Calculations on conduction electrons in La₃TiAs₅ (P6₃/mcm, #193) with HSE06 + SOC yield a Seebeck coefficient S at T = 900 K and doping concentration 1e+18 cm⁻³ of 24 μV K⁻¹, a Seebeck coefficient S at T = 900 K and doping concentration 1e+19 cm⁻³ of 24 μV K⁻¹, a Seebeck coefficient S at T = 900 K and doping concentration 1e+20 cm⁻³ of 24 μV K⁻¹ and a Seebeck coefficient S at T = 900 K and doping concentration 1e+21 cm⁻³ of 26 μV K⁻¹.

Calculations on hole transport in Ba₃Sc(CO₃)F₇ (Cmcm, #63) with r²SCAN + SOC (remark: The holes are so heavy that they may hop rather than move in bands, which the calculation assumes) yield a Seebeck coefficient S at T = 900 K and doping concentration 1e+18 cm⁻³ of 802 μV K⁻¹, a Seebeck coefficient S at T = 900 K and doping concentration 1e+19 cm⁻³ of 604 μV K⁻¹, a Seebeck coefficient S at T = 900 K and doping concentration 1e+20 cm⁻³ of 405 μV K⁻¹ and a Seebeck coefficient S at T = 900 K and doping concentration 1e+21 cm⁻³ of 202 μV K⁻¹.

Calculations on hole transport in LiNbO3-type magnesium metatitanate (R3c, #161) with HSE06 + SOC yield a Seebeck coefficient S at T = 900 K and doping concentration 1e+18 cm⁻³ of 851 μV K⁻¹, a Seebeck coefficient S at T = 900 K and doping concentration 1e+19 cm⁻³ of 653 μV K⁻¹, a Seebeck coefficient S at T = 900 K and doping concentration 1e+20 cm⁻³ of 456 μV K⁻¹ and a Seebeck coefficient S at T = 900 K and doping concentration 1e+21 cm⁻³ of 263 μV K⁻¹.

Calculations on conduction electrons in rock-salt lanthanum monobismuthide with HSE06 + SOC yield a Seebeck coefficient S at T = 900 K and doping concentration 1e+18 cm⁻³ of -21 μV K⁻¹, a Seebeck coefficient S at T = 900 K and doping concentration 1e+19 cm⁻³ of -22 μV K⁻¹, a Seebeck coefficient S at T = 900 K and doping concentration 1e+20 cm⁻³ of -25 μV K⁻¹ and a Seebeck coefficient S at T = 900 K and doping concentration 1e+21 cm⁻³ of -34 μV K⁻¹.

Calculations on electrons in SrSnO3 (Imma) with r²SCAN + SOC yield a Seebeck coefficient S at T = 900 K and doping concentration 1e+18 cm⁻³ of -497 μV K⁻¹, a Seebeck coefficient S at T = 900 K and doping concentration 1e+19 cm⁻³ of -301 μV K⁻¹ and a Seebeck coefficient S at T = 900 K and doping concentration 1e+20 cm⁻³ of -127 μV K⁻¹.

With r²SCAN + SOC, we obtain for conduction electrons in Sr₃MgPdO₆ (R3̄c, #167) (remark: The electrons are so heavy that they may hop rather than move in bands, which the calculation assumes) a Seebeck coefficient S at T = 900 K and doping concentration 1e+18 cm⁻³ of -884 μV K⁻¹, a Seebeck coefficient S at T = 900 K and doping concentration 1e+19 cm⁻³ of -686 μV K⁻¹, a Seebeck coefficient S at T = 900 K and doping concentration 1e+20 cm⁻³ of -487 μV K⁻¹ and a Seebeck coefficient S at T = 900 K and doping concentration 1e+21 cm⁻³ of -286 μV K⁻¹.

With r²SCAN + SOC, we obtain for holes in BiO2 (C2/c) a Seebeck coefficient S at T = 900 K and doping concentration 1e+18 cm⁻³ of 828 μV K⁻¹, a Seebeck coefficient S at T = 900 K and doping concentration 1e+19 cm⁻³ of 635 μV K⁻¹, a Seebeck coefficient S at T = 900 K and doping concentration 1e+20 cm⁻³ of 437 μV K⁻¹ and a Seebeck coefficient S at T = 900 K and doping concentration 1e+21 cm⁻³ of 238 μV K⁻¹.

Calculations on holes in BaMg2O3 (Immm) with r²SCAN + SOC yield a Seebeck coefficient S at T = 900 K and doping concentration 1e+18 cm⁻³ of 797 μV K⁻¹, a Seebeck coefficient S at T = 900 K and doping concentration 1e+19 cm⁻³ of 599 μV K⁻¹, a Seebeck coefficient S at T = 900 K and doping concentration 1e+20 cm⁻³ of 406 μV K⁻¹ and a Seebeck coefficient S at T = 900 K and doping concentration 1e+21 cm⁻³ of 240 μV K⁻¹.

With HSE06, we obtain for holes in NdPdBi (F-43m) a Seebeck coefficient S at T = 900 K and doping concentration 1e+18 cm⁻³ of 52 μV K⁻¹, a Seebeck coefficient S at T = 900 K and doping concentration 1e+19 cm⁻³ of 132 μV K⁻¹ and a Seebeck coefficient S at T = 900 K and doping concentration 1e+20 cm⁻³ of 167 μV K⁻¹.

Calculations on hole transport in CaBiO₃ (R3, #146) with HSE06 + SOC (remark: The holes are so heavy that they may hop rather than move in bands, which the calculation assumes) yield a Seebeck coefficient S at T = 900 K and doping concentration 1e+18 cm⁻³ of 847 μV K⁻¹, a Seebeck coefficient S at T = 900 K and doping concentration 1e+19 cm⁻³ of 648 μV K⁻¹, a Seebeck coefficient S at T = 900 K and doping concentration 1e+20 cm⁻³ of 450 μV K⁻¹ and a Seebeck coefficient S at T = 900 K and doping concentration 1e+21 cm⁻³ of 249 μV K⁻¹.

Calculations on hole transport in BaZrGe₂O₇ (C2, #5) with r²SCAN + SOC yield a Seebeck coefficient S at T = 900 K and doping concentration 1e+18 cm⁻³ of 826 μV K⁻¹, a Seebeck coefficient S at T = 900 K and doping concentration 1e+19 cm⁻³ of 628 μV K⁻¹, a Seebeck coefficient S at T = 900 K and doping concentration 1e+20 cm⁻³ of 429 μV K⁻¹ and a Seebeck coefficient S at T = 900 K and doping concentration 1e+21 cm⁻³ of 233 μV K⁻¹.

With r²SCAN + SOC, we obtain for conduction electrons in Cu₂MgSiSe₄ (I4̄2m, #121) a Seebeck coefficient S at T = 900 K and doping concentration 1e+18 cm⁻³ of -424 μV K⁻¹, a Seebeck coefficient S at T = 900 K and doping concentration 1e+19 cm⁻³ of -236 μV K⁻¹ and a Seebeck coefficient S at T = 900 K and doping concentration 1e+20 cm⁻³ of -114 μV K⁻¹.

Calculations on electrons in SrSn2As2 (R-3m) with r²SCAN + SOC (remark: The undoped crystal's own electrons and holes change the coefficient by 10 μV/K or more up to 10¹⁹ per cm³ at 300 K, up to 10²⁰ at 600 K and up to 10²⁰ at 900 K, and the second set's often at heavier doping and lower temperature too. Those values hang on the gap, and on giving electrons and holes the same relaxation time. r2SCAN usually makes a gap too narrow. HSE06 gives these bands a gap of 0.03 eV) yield a Seebeck coefficient S at T = 900 K and doping concentration 1e+18 cm⁻³ of -73 μV K⁻¹, a Seebeck coefficient S at T = 900 K and doping concentration 1e+19 cm⁻³ of -88 μV K⁻¹, a Seebeck coefficient S at T = 900 K and doping concentration 1e+20 cm⁻³ of -175 μV K⁻¹ and a Seebeck coefficient S at T = 900 K and doping concentration 1e+21 cm⁻³ of -100 μV K⁻¹.

Calculations on hole transport in dicalcium stannate (Pbam, #55) with r²SCAN + SOC yield a Seebeck coefficient S at T = 900 K and doping concentration 1e+18 cm⁻³ of 891 μV K⁻¹, a Seebeck coefficient S at T = 900 K and doping concentration 1e+19 cm⁻³ of 692 μV K⁻¹, a Seebeck coefficient S at T = 900 K and doping concentration 1e+20 cm⁻³ of 494 μV K⁻¹ and a Seebeck coefficient S at T = 900 K and doping concentration 1e+21 cm⁻³ of 296 μV K⁻¹.

Calculations on holes in Ag2Te2O7 (Imma) with r²SCAN + SOC (remark: The undoped crystal's own electrons and holes change the coefficient by 10 μV/K or more up to 10²¹ per cm³ at 300 K, up to 10²¹ at 600 K and up to 10²¹ at 900 K, and the second set's often at heavier doping and lower temperature too. Those values, of which some even have their sign reversed, hang on the overlap, and on giving electrons and holes the same relaxation time. r2SCAN can close a real gap. HSE06 gives these bands a gap of 0.65 eV; The holes are so heavy that they may hop rather than move in bands, which the calculation assumes) yield a Seebeck coefficient S at T = 900 K and doping concentration 1e+18 cm⁻³ of -88 μV K⁻¹, a Seebeck coefficient S at T = 900 K and doping concentration 1e+19 cm⁻³ of -88 μV K⁻¹, a Seebeck coefficient S at T = 900 K and doping concentration 1e+20 cm⁻³ of -88 μV K⁻¹ and a Seebeck coefficient S at T = 900 K and doping concentration 1e+21 cm⁻³ of -70 μV K⁻¹.

With HSE06 + SOC, we obtain for conduction electrons in Li₂ZnSnS₄ (Pc, #7) a Seebeck coefficient S at T = 900 K and doping concentration 1e+18 cm⁻³ of -595 μV K⁻¹, a Seebeck coefficient S at T = 900 K and doping concentration 1e+19 cm⁻³ of -400 μV K⁻¹, a Seebeck coefficient S at T = 900 K and doping concentration 1e+20 cm⁻³ of -228 μV K⁻¹ and a Seebeck coefficient S at T = 900 K and doping concentration 1e+21 cm⁻³ of -116 μV K⁻¹.

With HSE06 + SOC, we obtain for conduction electrons in zinc diphosphide (Pna2₁, #33) a Seebeck coefficient S at T = 900 K and doping concentration 1e+18 cm⁻³ of -669 μV K⁻¹, a Seebeck coefficient S at T = 900 K and doping concentration 1e+19 cm⁻³ of -471 μV K⁻¹, a Seebeck coefficient S at T = 900 K and doping concentration 1e+20 cm⁻³ of -277 μV K⁻¹ and a Seebeck coefficient S at T = 900 K and doping concentration 1e+21 cm⁻³ of -107 μV K⁻¹.

With r²SCAN + SOC, we obtain for conduction electrons in Ti(TeO₃)₂ (P2₁/c, #14) a Seebeck coefficient S at T = 900 K and doping concentration 1e+18 cm⁻³ of -766 μV K⁻¹, a Seebeck coefficient S at T = 900 K and doping concentration 1e+19 cm⁻³ of -568 μV K⁻¹, a Seebeck coefficient S at T = 900 K and doping concentration 1e+20 cm⁻³ of -371 μV K⁻¹ and a Seebeck coefficient S at T = 900 K and doping concentration 1e+21 cm⁻³ of -183 μV K⁻¹.

Calculations on hole transport in orthorhombic strontium metaplumbate (Pnma, #62) with r²SCAN + SOC (remark: The undoped crystal's own electrons and holes change the coefficient by 10 μV/K or more up to 10¹⁹ per cm³ at 900 K, and the second set's often at heavier doping and lower temperature too. Those values hang on the gap, and on giving electrons and holes the same relaxation time. r2SCAN usually makes a gap too narrow. HSE06 gives these bands a gap of 1.36 eV) yield a Seebeck coefficient S at T = 900 K and doping concentration 1e+18 cm⁻³ of 200 μV K⁻¹, a Seebeck coefficient S at T = 900 K and doping concentration 1e+19 cm⁻³ of 590 μV K⁻¹, a Seebeck coefficient S at T = 900 K and doping concentration 1e+20 cm⁻³ of 406 μV K⁻¹ and a Seebeck coefficient S at T = 900 K and doping concentration 1e+21 cm⁻³ of 210 μV K⁻¹.

Calculations on electrons in Ca2NI (P63/mmc) with r²SCAN + SOC yield a Seebeck coefficient S at T = 900 K and doping concentration 1e+18 cm⁻³ of -709 μV K⁻¹, a Seebeck coefficient S at T = 900 K and doping concentration 1e+19 cm⁻³ of -511 μV K⁻¹, a Seebeck coefficient S at T = 900 K and doping concentration 1e+20 cm⁻³ of -315 μV K⁻¹ and a Seebeck coefficient S at T = 900 K and doping concentration 1e+21 cm⁻³ of -140 μV K⁻¹.

With r²SCAN + SOC, we obtain for conduction electrons in La₆UO₁₂ (R3̄, #148) (remark: The electrons are so heavy that they may hop rather than move in bands, which the calculation assumes) a Seebeck coefficient S at T = 900 K and doping concentration 1e+18 cm⁻³ of -752 μV K⁻¹, a Seebeck coefficient S at T = 900 K and doping concentration 1e+19 cm⁻³ of -553 μV K⁻¹, a Seebeck coefficient S at T = 900 K and doping concentration 1e+20 cm⁻³ of -354 μV K⁻¹ and a Seebeck coefficient S at T = 900 K and doping concentration 1e+21 cm⁻³ of -142 μV K⁻¹.

Calculations on hole transport in Ca₄SbAsO (I4mm, #107) with r²SCAN + SOC yield a Seebeck coefficient S at T = 900 K and doping concentration 1e+18 cm⁻³ of 616 μV K⁻¹, a Seebeck coefficient S at T = 900 K and doping concentration 1e+19 cm⁻³ of 419 μV K⁻¹, a Seebeck coefficient S at T = 900 K and doping concentration 1e+20 cm⁻³ of 236 μV K⁻¹ and a Seebeck coefficient S at T = 900 K and doping concentration 1e+21 cm⁻³ of 98 μV K⁻¹.

With HSE06 + SOC, we obtain for hole transport in BaSr₂Te₃ (P3̄m1, #164) a Seebeck coefficient S at T = 900 K and doping concentration 1e+18 cm⁻³ of 607 μV K⁻¹, a Seebeck coefficient S at T = 900 K and doping concentration 1e+19 cm⁻³ of 409 μV K⁻¹, a Seebeck coefficient S at T = 900 K and doping concentration 1e+20 cm⁻³ of 219 μV K⁻¹ and a Seebeck coefficient S at T = 900 K and doping concentration 1e+21 cm⁻³ of 72 μV K⁻¹.

Calculations on hole transport in IrPTe (Pbca, #61) with r²SCAN + SOC (remark: The undoped crystal's own electrons and holes change the coefficient by 10 μV/K or more up to 10¹⁸ per cm³ at 900 K, and the second set's often at heavier doping and lower temperature too. Those values hang on the gap, and on giving electrons and holes the same relaxation time. r2SCAN usually makes a gap too narrow. HSE06 gives these bands a gap of 1.54 eV) yield a Seebeck coefficient S at T = 900 K and doping concentration 1e+18 cm⁻³ of 597 μV K⁻¹, a Seebeck coefficient S at T = 900 K and doping concentration 1e+19 cm⁻³ of 497 μV K⁻¹, a Seebeck coefficient S at T = 900 K and doping concentration 1e+20 cm⁻³ of 302 μV K⁻¹ and a Seebeck coefficient S at T = 900 K and doping concentration 1e+21 cm⁻³ of 116 μV K⁻¹.

Calculations on conduction electrons in beta-zirconium(II) iodide with r²SCAN + SOC (remark: The undoped crystal's own electrons and holes change the coefficient by 10 μV/K or more up to 10¹⁸ per cm³ at 300 K, up to 10²⁰ at 600 K and up to 10²⁰ at 900 K, and the second set's often at heavier doping and lower temperature too. Those values hang on the gap, and on giving electrons and holes the same relaxation time. r2SCAN usually makes a gap too narrow. HSE06 gives these bands a gap of 0.65 eV) yield a Seebeck coefficient S at T = 900 K and doping concentration 1e+18 cm⁻³ of -37 μV K⁻¹, a Seebeck coefficient S at T = 900 K and doping concentration 1e+19 cm⁻³ of -53 μV K⁻¹, a Seebeck coefficient S at T = 900 K and doping concentration 1e+20 cm⁻³ of -176 μV K⁻¹ and a Seebeck coefficient S at T = 900 K and doping concentration 1e+21 cm⁻³ of -150 μV K⁻¹.

Calculations on conduction electrons in silver(I) phosphate (Pmn2₁, #31) with r²SCAN + SOC (remark: The undoped crystal's own electrons and holes change the coefficient by 10 μV/K or more up to 10¹⁸ per cm³ at 600 K and up to 10¹⁹ at 900 K, and the second set's often at heavier doping and lower temperature too. Those values hang on the gap, and on giving electrons and holes the same relaxation time. r2SCAN usually makes a gap too narrow. HSE06 gives these bands a gap of 1.85 eV) yield a Seebeck coefficient S at T = 900 K and doping concentration 1e+18 cm⁻³ of -329 μV K⁻¹, a Seebeck coefficient S at T = 900 K and doping concentration 1e+19 cm⁻³ of -306 μV K⁻¹ and a Seebeck coefficient S at T = 900 K and doping concentration 1e+20 cm⁻³ of -150 μV K⁻¹.

With r²SCAN + SOC, we obtain for electrons in TaNiB2 (Pnma) (remark: The undoped crystal's own electrons and holes change the coefficient by 10 μV/K or more up to 10²¹ per cm³ at 300 K, up to 10²¹ at 600 K and up to 10²¹ at 900 K, and the second set's often at heavier doping and lower temperature too. Those values, of which some even have their sign reversed, hang on the overlap, and on giving electrons and holes the same relaxation time. r2SCAN can close a real gap. HSE06 gives these bands no gap) a Seebeck coefficient S at T = 900 K and doping concentration 1e+18 cm⁻³ of 1 μV K⁻¹, a Seebeck coefficient S at T = 900 K and doping concentration 1e+19 cm⁻³ of 1 μV K⁻¹, a Seebeck coefficient S at T = 900 K and doping concentration 1e+20 cm⁻³ of 1 μV K⁻¹ and a Seebeck coefficient S at T = 900 K and doping concentration 1e+21 cm⁻³ of -2 μV K⁻¹.

Calculations on electrons in Ga8As7N (F-43m) with r²SCAN + SOC (remark: The undoped crystal's own electrons and holes change the coefficient by 10 μV/K or more up to 10²⁰ per cm³ at 300 K, up to 10²⁰ at 600 K and up to 10²⁰ at 900 K, and the second set's often at heavier doping and lower temperature too. Those values, of which some even have their sign reversed, hang on the overlap, and on giving electrons and holes the same relaxation time. r2SCAN can close a real gap. HSE06 gives these bands no gap) yield a Seebeck coefficient S at T = 900 K and doping concentration 1e+18 cm⁻³ of 6 μV K⁻¹, a Seebeck coefficient S at T = 900 K and doping concentration 1e+19 cm⁻³ of 3 μV K⁻¹, a Seebeck coefficient S at T = 900 K and doping concentration 1e+20 cm⁻³ of -26 μV K⁻¹ and a Seebeck coefficient S at T = 900 K and doping concentration 1e+21 cm⁻³ of -37 μV K⁻¹.

Calculations on hole transport in D03 Cu₃Al with r²SCAN + SOC (remark: The undoped crystal's own electrons and holes change the coefficient by 10 μV/K or more up to 10²¹ per cm³ at 300 K, up to 10²¹ at 600 K and up to 10²¹ at 900 K, and the second set's often at heavier doping and lower temperature too. Those values hang on the overlap, and on giving electrons and holes the same relaxation time. r2SCAN can close a real gap) yield a Seebeck coefficient S at T = 900 K and doping concentration 1e+18 cm⁻³ of 0 μV K⁻¹, a Seebeck coefficient S at T = 900 K and doping concentration 1e+19 cm⁻³ of 0 μV K⁻¹, a Seebeck coefficient S at T = 900 K and doping concentration 1e+20 cm⁻³ of 0 μV K⁻¹ and a Seebeck coefficient S at T = 900 K and doping concentration 1e+21 cm⁻³ of 0 μV K⁻¹.

With HSE06 + SOC, we obtain for hole transport in Ba₃B₆O₁₁F₂ (P2₁, #4) (remark: The holes are so heavy that they may hop rather than move in bands, which the calculation assumes) a Seebeck coefficient S at T = 900 K and doping concentration 1e+18 cm⁻³ of 775 μV K⁻¹, a Seebeck coefficient S at T = 900 K and doping concentration 1e+19 cm⁻³ of 576 μV K⁻¹, a Seebeck coefficient S at T = 900 K and doping concentration 1e+20 cm⁻³ of 377 μV K⁻¹ and a Seebeck coefficient S at T = 900 K and doping concentration 1e+21 cm⁻³ of 172 μV K⁻¹.

Calculations on electrons in SrMgF4 (Cmcm) with r²SCAN + SOC yield a Seebeck coefficient S at T = 900 K and doping concentration 1e+18 cm⁻³ of -567 μV K⁻¹, a Seebeck coefficient S at T = 900 K and doping concentration 1e+19 cm⁻³ of -370 μV K⁻¹ and a Seebeck coefficient S at T = 900 K and doping concentration 1e+20 cm⁻³ of -183 μV K⁻¹.

With HSE06 + SOC, we obtain for hole transport in MgB₉N (R3̄m, #166) a Seebeck coefficient S at T = 900 K and doping concentration 1e+18 cm⁻³ of 712 μV K⁻¹, a Seebeck coefficient S at T = 900 K and doping concentration 1e+19 cm⁻³ of 514 μV K⁻¹, a Seebeck coefficient S at T = 900 K and doping concentration 1e+20 cm⁻³ of 319 μV K⁻¹ and a Seebeck coefficient S at T = 900 K and doping concentration 1e+21 cm⁻³ of 140 μV K⁻¹.